Q: What does PET-OMAD-S (machine-learned potential) give for TiMo2Si2C5 in R3m?
A: The C44 is 13.26 GPa, the ν (Hill average) is 0.403, the vL (polycrystal) is 7.224 km s⁻¹, the transverse wave speed cT in a polycrystalline solid is 2.908 km s⁻¹ and the θD from elastic constants is 432.0 K.